The (11-20) face of HgK4P2 [R-3m] (11.2 Å thick film) was studied in PBEsol, where its ⟨dNN⟩ equals 2.831 Å, its slab thickness between the outermost nuclei equals 8.527 Å and its closest atom–atom distance equals 2.386 Å. Within PBEsol, the (100) surface of Sr2Ca2SiGe [Pmn21] (4.9 Å film) is found to have a ⟨dNN⟩ of 2.933 Å, a slab thickness between the outermost nuclei of 3.018 Å and a closest atom–atom distance of 2.877 Å. The (110) face of chalcopyrite copper gallium diselenide (5.9 Å thick film) was studied in PBEsol, where its ⟨dNN⟩ equals 2.357 Å, its slab thickness between the outermost nuclei equals 4.543 Å and its closest atom–atom distance equals 2.326 Å. Within PBE, the (10-10) surface of Hf5ZrN6 [P-62m] (14.2 Å film) is found to have a ⟨dNN⟩ of 2.214 Å, a slab thickness between the outermost nuclei of 12.52 Å and a closest atom–atom distance of 2.072 Å. The (100) face of Si3C2Ge [I-4m2] (8.2 Å thick film) was studied in PBEsol, where its ⟨dNN⟩ equals 1.957 Å, its slab thickness between the outermost nuclei equals 8.146 Å and its closest atom–atom distance equals 1.813 Å. The (110) surface of stishovite (SiO2) [P42/mnm] (14.8 Å film) was studied in PBEsol, where its ⟨dNN⟩ equals 1.742 Å, its slab thickness between the outermost nuclei equals 14.26 Å and its closest atom–atom distance equals 1.673 Å. The (100) face of NbTaN2 [Imm2] (4.4 Å thick film) was studied in PBEsol, where its ⟨dNN⟩ equals 2.094 Å, its slab thickness between the outermost nuclei equals 2.793 Å and its closest atom–atom distance equals 2.039 Å. Within PBE, the (100) surface of WGeSi [I4mm] (6.6 Å film) is found to have a ⟨dNN⟩ of 2.592 Å, a slab thickness between the outermost nuclei of 5.219 Å and a closest atom–atom distance of 2.538 Å. Within PBE+D3(BJ), a two-dimensional (2D) nanosheet of ZrSSe [P-3m1] (4 monolayers) is found to have a ⟨dNN⟩ of 2.612 Å, a thickness between the outermost atoms of 21.46 Å and an average interlayer spacing of 6.040 Å. The (100) surface of In5P4As [Imm2] (4.2 Å film) was studied in PBE, where its ⟨dNN⟩ equals 2.525 Å, its slab thickness between the outermost nuclei equals 3.016 Å and its closest atom–atom distance equals 2.510 Å. Within PBE, the (111) face of fcc titanium (9.5 Å thick film) is found to have a ⟨dNN⟩ of 2.766 Å, a slab thickness between the outermost nuclei of 6.862 Å and a closest atom–atom distance of 2.766 Å. Within PBE, the (010) surface of La2NiSnO6 [P21/c] (8.7 Å film) is found to have a ⟨dNN⟩ of 2.102 Å, a slab thickness between the outermost nuclei of 7.790 Å and a closest atom–atom distance of 1.980 Å. Within PBE, the (100) face of PtPdNa4As4 [C2/m] (20.4 Å thick film) is found to have a ⟨dNN⟩ of 2.727 Å, a slab thickness between the outermost nuclei of 18.70 Å and a closest atom–atom distance of 2.486 Å. Within PBE, the (11-20) face of GaAlP2 [P3m1] (7.8 Å thick film) is found to have a ⟨dNN⟩ of 2.340 Å, a slab thickness between the outermost nuclei of 6.197 Å and a closest atom–atom distance of 2.311 Å. Within PBEsol, the (11-20) surface of FePd [R-3m] (6.7 Å film) is found to have a ⟨dNN⟩ of 2.543 Å, a slab thickness between the outermost nuclei of 5.347 Å and a closest atom–atom distance of 2.440 Å. Within PBE, the (100) face of TiWO4 [I-4m2] (3.9 Å thick film) is found to have a ⟨dNN⟩ of 1.867 Å, a slab thickness between the outermost nuclei of 2.887 Å and a closest atom–atom distance of 1.789 Å. The (110) face of niobium phosphide (NbP) [I4_1md] (10.5 Å thick film) was studied in LDA, where its ⟨dNN⟩ equals 2.452 Å, its slab thickness between the outermost nuclei equals 9.400 Å and its closest atom–atom distance equals 2.360 Å. Within PBEsol, the (11-20) face of Cd2SSe [P3m1] (6.3 Å thick film) is found to have a ⟨dNN⟩ of 2.508 Å, a slab thickness between the outermost nuclei of 4.671 Å and a closest atom–atom distance of 2.448 Å. The (010) face of Ge5STe4 [Cm] (8.3 Å thick film) was studied in PBE, where its ⟨dNN⟩ equals 2.688 Å, its slab thickness between the outermost nuclei equals 6.605 Å and its closest atom–atom distance equals 2.385 Å. Within PBE, a (001) film of NiAl (about 10 Å thick (on the ordered crystal's own axes), with Ge for the outermost Al) is found to have a ⟨dNN⟩ of 2.459 Å, a thickness between the outermost atoms of 8.552 Å and a nearest-neighbor distance between a substituted site and the rest of the film of 2.475 Å. Within r2SCAN, the (010) face of W6Ta [Fmmm] (9.0 Å thick film) is found to have a ⟨dNN⟩ of 2.701 Å, a slab thickness between the outermost nuclei of 6.966 Å and a closest atom–atom distance of 2.676 Å. The (001) face of tetragonal γ-lithium aluminate (4.7 Å thick film) was studied in PBEsol, where its ⟨dNN⟩ equals 1.736 Å, its slab thickness between the outermost nuclei equals 3.365 Å and its closest atom–atom distance equals 1.672 Å. Within r2SCAN, the (010) face of AlBN2 [Pmc2_1] (15.1 Å thick film) is found to have a ⟨dNN⟩ of 1.657 Å, a slab thickness between the outermost nuclei of 13.13 Å and a closest atom–atom distance of 1.557 Å. Within PBE+D3(BJ), a two-dimensional (2D) nanosheet of vanadium diselenide (VSe2) [P-3m1] (1L) (remark: not the ground state) is found to have a ⟨dNN⟩ of 2.477 Å, a thickness between the outermost atoms of 3.180 Å and a cell length a of 3.290 Å. The (100) face of AuCoSi2 [Pmn2_1] (5.2 Å thick film) was studied in PBEsol, where its ⟨dNN⟩ equals 2.259 Å, its slab thickness between the outermost nuclei equals 3.640 Å and its closest atom–atom distance equals 2.189 Å. Within LDA, the (100) face of Mo2W3Nb2 [C2/m] (9.9 Å thick film) is found to have a ⟨dNN⟩ of 2.654 Å, a slab thickness between the outermost nuclei of 8.879 Å and a closest atom–atom distance of 2.626 Å. Within PBE+D3(BJ), a two-dimensional (2D) nanosheet of In2BiSbTe6 [Cm] (2 monolayers) is found to have a ⟨dNN⟩ of 2.977 Å, a thickness between the outermost atoms of 17.18 Å and an average interlayer spacing of 9.911 Å. The (11-20) face of CuScTe2 [P3m1] (8.5 Å thick film) was studied in PBE, where its ⟨dNN⟩ equals 2.634 Å, its slab thickness between the outermost nuclei equals 6.886 Å and its closest atom–atom distance equals 2.556 Å. The (10-10) face of layered hexagonal aluminum nitride (14.3 Å thick film) was studied in PBE, where its ⟨dNN⟩ equals 1.905 Å, its slab thickness between the outermost nuclei equals 12.53 Å and its closest atom–atom distance equals 1.876 Å. A two-dimensional (2D) nanosheet of arsenic (As) [Cmce] (3 monolayers) was studied in PBE+D3(BJ), where its ⟨dNN⟩ equals 2.484 Å, its thickness between the outermost atoms equals 13.25 Å and its average interlayer spacing equals 5.410 Å. Within PBEsol, the (010) surface of TaNbP2 [Cm] (6.6 Å film) is found to have a ⟨dNN⟩ of 2.445 Å, a slab thickness between the outermost nuclei of 5.250 Å and a closest atom–atom distance of 2.384 Å. Within PBEsol, the (001) face of rock-salt indium phosphide (8.2 Å thick film) is found to have a ⟨dNN⟩ of 2.692 Å, a slab thickness between the outermost nuclei of 5.574 Å and a closest atom–atom distance of 2.652 Å.